DFT results

monoclinic HfO$_{2}$ (P2$_{1}$/c), F$_{i}$-Si$_{Hf}$, charge -1, C1 symmetry, local vibrational mode: the 3rd highest of 4 by RPBE at r²SCAN's lattice (remark: its lab check passed, but had no case like this) => harmonic frequency ω 953 cm⁻¹
LaPtSi$_{2}$ (Cmcm), r2SCAN structure, axes c < a < b by DFT (r2SCAN) => specific Sharvin conductance, (001) plane 0.496 ×10¹⁵ S/m², specific Sharvin conductance, (100) plane 0.472 ×10¹⁵ S/m², specific Sharvin conductance, (010) plane 0.302 ×10¹⁵ S/m², specific Sharvin conductance, (110) plane 0.467 ×10¹⁵ S/m², specific Sharvin conductance, (101) plane 0.478 ×10¹⁵ S/m², specific Sharvin conductance, (011) plane 0.492 ×10¹⁵ S/m²
wurtzite-structure AlN containing 8.33 at.% strontium and 8.33 at.% hafnium relative to total cations, stress-free, one quasi-random Al40Sr4Hf4N48 cell, single domain by DFT (r2SCAN) (remark: not checked against measurements) => 33 component of the piezoelectric stress tensor e 1.43 C m⁻², 31 component of the piezoelectric stress tensor e -0.56 C m⁻², 15 component of the piezoelectric stress tensor e -0.36 C m⁻², effective thin-film piezoelectric coefficient e$_{31}$,f -1.09 C m⁻²
product complex of the gas-phase ligand exchange NbCl5 + Al(N(CH3)2)3 → Nb(N(CH3)2)Cl4 + Al(N(CH3)2)2Cl, singlet by PW6B95-D3(BJ)//ωB97X-D3(BJ) (remark: not checked against measurements) => enthalpy change from the free reactants at 298 K -162.9 kJ/mol
amorphous InGaZnO4, O atom (bonded to 2 Ga and 2 Zn; 3.61 Å from the defect) at interstitial H (charge -1; as a hydroxyl; nearest metals Ga at 2.3 Å, Ga at 2.4 Å, Ga at 2.7 Å, Zn at 2.7 Å and Zn at 2.7 Å) by HSE06 on r²SCAN geometries (remark: such values missed their lab check; a learned potential made the glass; the structure isn't a minimum in HSE06; it may ionize in a larger cell; metals trap two of the electrons, and in HSE06 such forms are almost never as stable as charge +1; includes a lasting rearrangement of the glass; the sign means little, as η is near 1) => ¹⁷O quadrupolar coupling constant C_Q -3.38 MHz
amorphous Al$_{2}$O$_{3}$ surface bearing 7.2 OH groups per nm², reaction HexSH → C6H13S* + H* (by S-H scission; HexSH = hexanethiol), 1.11 nm² cell by optB88-vdW//r²SCAN+rVV10 (remark: not checked against measurements; one patch of a glass that a learned potential made; the slab has a lower form) => reaction energy with the products still adsorbed, referenced to the separated reactants -0.91 eV
W(NtBu)2(NMe2)2 adsorbed on α-cristobalite SiO2(101) with 4.9 single silanols per nm², coverage 0.61 per nm², intact by HSE06-D3//r²SCAN+rVV10 (remark: the same calculation in r2SCAN+rVV10 missed its lab check) => adsorbate binding energy E$_{b}$ (more negative = stronger binding) -1.12 eV
bare Ru(0001) slab, Hf atom (bonded to 10 C and 2 Cl, and to Ru of the surface) of intact adsorbed HfCp2Cl2, coverage 0.99 per nm² by r²SCAN ΔSCF on r²SCAN+rVV10 geometries (remark: its lab check passed, but had no case like this; its calibration, in a metal, may not carry over; at best metastable, as a reacted form is lower; less sure for a transition metal in a compound) => BE(Hf 4f7/2) relative to the Fermi edge with single-line experimental calibration 16.23 eV
beta-Si$_{3}$N$_{4}$ (0001) with 6.0 OH and 6.0 NH groups per nm², reaction N-H* + Hf(NMe2)4 → N-Hf(NMe2)3* + HNMe2 (Hf(NMe2)4 = tetrakis(dimethylamido)hafnium) at a full inhibitor layer of (dimethylamino)trimethylsilane (bound by SiMe3(NMe2) + H* → SiC3H9* + C2H7N; 2.0 per nm²), less one molecule per cell,, 1.50 nm² cell by ωB97M-V//r²SCAN+rVV10 (remark: not checked against measurements; an unconfirmed saddle; other bonds change too; the slab has a lower form) => transition-state energy relative to the separated reactants 0.01 eV, E$_{a}$ from the adsorbed state 1.42 eV, inhibitor-induced shift in transition-state energy (inhibited minus uninhibited surface, each at its best site) 0.41 eV
amorphous indium zinc oxide with an atomic In:Zn ratio of 2:1, Zn atom (bonded to 4 O; 3.39 Å from the defect) at interstitial H (charge -1; as H on metal; nearest metals In at 1.8 Å, In at 2.1 Å, In at 2.7 Å, Zn at 3.1 Å and Zn at 3.4 Å) by LAK on r²SCAN geometries (remark: such values missed their lab check; a learned potential made the glass; usually not the lowest form at this charge) => ⁶⁷Zn quadrupolar coupling constant C_Q 22.0 MHz
Ni$_{2}$Si (Pnma), Cu$_{Ni}$, the 4c Ni site whose nearest neighbor is Si at 2.29 Å by DFT (r2SCAN) (remark: not checked against measurements) => relative formation energy of Cu (most stable site = 0) under extreme Ni-rich conditions, at which a native defect forms at no energy cost 1.15 eV, relative formation energy of Cu (most stable site = 0) under extreme Si-rich conditions, at which a native defect forms at no energy cost 0.14 eV, formation energy relative to the most stable Cu site, at the midpoint of the chemical potential range 0.14 eV
B2 TiFe, r2SCAN structure by hybrid DFT (HSE06) => ρ₀ × λ, isotropic constant electron mean free path 27.7 ×10⁻¹⁶ Ω m²
vacuum-separated ZrO$_{2}$ (001) slab containing 6 cation layers and constructed from the monoclinic structure (space group P21/c), with 3 H2O taken up on each face per 27 Å² cell by r²SCAN+rVV10 (remark: not checked against measurements; some molecules are loosely bound and turn easily; sensitive to the arrangement of H; the k-mesh can miss a band edge) => electron affinity (E$_{vac}$ − bulk E$_{C}$), higher-E$_{vac}$ face 2.95 eV, bulk-referenced electron affinity (lower-vacuum-level side) 1.99 eV
TiN/Al$_{0.67}$Sc$_{0.33}$N/TiN stack in short circuit ((0001)-oriented wurtzite film, Ti-terminated (111) electrodes), 8 cation planes thick, ordered alloy with zigzag chains of the rarer cation, rock-salt TiN strained to fit the film, abrupt single-domain model, with 1 N added for each outermost cation at its top interface, polarized away from the top interface, at the interface that the polarization points toward by r²SCAN+rVV10 (remark: not checked against measurements; the electrode is strained by up to 5.6%; an electrode reconstructed) => distance between the film's outermost cation plane and the first electrode plane 2.59 angstrom, electrode rumpling (first atomic layer) 0.23 angstrom, area-normalized Bader charge of the adjacent half-electrode 0.29 e/nm², Bader atomic charge averaged over the film's outermost N atoms -2.23 e, maximum N–cation rumpling at the film's termination (positive for N outward) -0.48 angstrom
MoF$_{6}$ + H → MoF$_{5}$ + HF reaction with all species adsorbed on Mo(321) by harmonic transition-state theory on rev-vdW-DF2 (remark: this method missed its lab check on barriers; only an estimate, as no saddle converged; a reactant or product has no intact minimum) => lg(k$_{rev}$/s⁻¹) at 300 °C, site-normalised, unit coverages 3.1
dissociative electron attachment to gas-phase NbO producing Nb⁻ and O by r²SCAN-D4//ωB97X-D3(BJ) (remark: not checked against measurements; an atom's spin-orbit lowering may be too small) => thermodynamic threshold (T = 0 K) 7.06 eV